| crystal | case | method | remark | result |
|---|---|---|---|---|
| gaseous PCl2(OiPr) | name: dichloro(isopropoxy)phosphine | B2GP-PLYP-D3(BJ)//ωB97X-D3(BJ) | not checked against measurements | vertical ionization energy 9.93 eV; adiabatic ionization energy 8.99 eV; adiabatic electron affinity 0.82 eV; anion vertical detachment energy 3.18 eV |
| gaseous CoCl | name: cobalt monochloride | PBE0-D3(BJ)//ωB97X-D3(BJ) | not checked against measurements; not a one-electron transition, so may not be a spectrum's first strong band | vertical ionization energy 8.61 eV |
| gaseous Ir(allyl) | name: (allyl)iridium | CCSD(T)//ωB97X-D3(BJ) | not checked against measurements | vertical ionization energy 7.17 eV; adiabatic ionization energy 7.12 eV; vertical electron affinity 0.73 eV; adiabatic electron affinity 0.80 eV; anion vertical detachment energy 0.78 eV |
| gaseous MoCl3(PMe3)2 | name: trichlorobis(trimethylphosphine)molybdenum | PBE0-D3(BJ)//ωB97X-D3(BJ) | not checked against measurements | vertical ionization energy 6.74 eV; adiabatic ionization energy 5.92 eV; vertical electron affinity 1.19 eV; adiabatic electron affinity 1.63 eV; anion vertical detachment energy 2.01 eV |
| gaseous WF5(NH2) | name: amidopentafluorotungsten | ωB97M-V//ωB97X-D3(BJ) | not checked against measurements | vertical ionization energy 11.57 eV; adiabatic ionization energy 10.28 eV; vertical electron affinity 2.28 eV; adiabatic electron affinity 2.77 eV; anion vertical detachment energy 3.32 eV |
| gaseous CoI(CO) | name: carbonyliodocobalt | PBE0-D3(BJ)//ωB97X-D3(BJ) | not checked against measurements; the double hybrid and the other functionals disagree | vertical ionization energy 8.51 eV |
| gaseous Pd(PF3) | name: (trifluorophosphine)palladium | B2GP-PLYP-D3(BJ)//ωB97X-D3(BJ) | not checked against measurements | vertical ionization energy 9.02 eV; adiabatic ionization energy 8.67 eV; vertical electron affinity 0.61 eV; adiabatic electron affinity 0.73 eV; anion vertical detachment energy 0.81 eV |
| gaseous CrF4 | name: chromium tetrafluoride | B2GP-PLYP-D3(BJ)//ωB97X-D3(BJ) | not checked against measurements | vertical ionization energy 11.77 eV; adiabatic ionization energy 11.55 eV; vertical electron affinity 2.09 eV; adiabatic electron affinity 3.36 eV; anion vertical detachment energy 4.46 eV |